Simulation summary

NiFe2 (Cmcm), (001)-oriented surface | r2SCAN | work function: 4.55 eV
Zr6C2N (C2/m), (131)-oriented surface | r2SCAN | work function: 3.57 eV
InSbTe3 (P21/m), (001)-oriented surface | r2SCAN+rVV10 | work function: 5.11 eV
Cd2Hg (I4/mmm), (100)-oriented surface | r2SCAN | work function: 4.02 eV
Sc3TaN4 (P2/c), (121) surface | r2SCAN | work function: 2.11 eV
TaHf3N2 (Cmcm), (010)-oriented surface | r2SCAN | work function: 3.80 eV
SnV8 (R-3), (01-12)-oriented surface | PBEsol | work function: 4.04 eV
InNbHf2 (Cmcm), (221)-oriented surface | r2SCAN | work function: 4.26 eV
Ca7Sn3O2 (Cmmm), (010) surface | r2SCAN | work function: 3.51 eV
Zn3MgSr3 (Cmcm), (010)-oriented surface | r2SCAN | work function: 2.22 eV
Sr2Ge3 (Cmcm), (111) surface | r2SCAN | work function: 3.20 eV
FeTiSb (F-43m), (100)-oriented surface | r2SCAN+rVV10 | work function: 3.37 eV
Ti5ON4 (Immm), (011) surface | r2SCAN | work function: 3.14 eV
W5Ta7 (Cmmm), (201)-oriented surface | r2SCAN | work function: 4.84 eV
BeCu4Nd (P-6m2), (11-22)-oriented surface | r2SCAN | work function: 3.64 eV
CdTi (P4/nmm), (001)-oriented surface | r2SCAN | work function: 4.04 eV